Compound  Space group  Theory  Formation energy from the elements [eV/atom]
tetragonal CdPbSb2  I-42d, tetragonal  r2SCAN meta-GGA  -0.01